First-principles data

rhombohedral In$_2$GaAlO$_6$ in R3 was studied in SevenNet-l3i5 (machine-learned potential), where its lowest zone-center optical phonon frequency (negative if imaginary) equals 135.0 cm⁻¹. trigonal Si$_2$GeSn in P3m1 (-0.75% uniaxial strain along [1-100]) was studied in PET-OMAD-S (machine-learned potential), where its lowest zone-center optical phonon frequency (negative if imaginary) equals 44.86 cm⁻¹.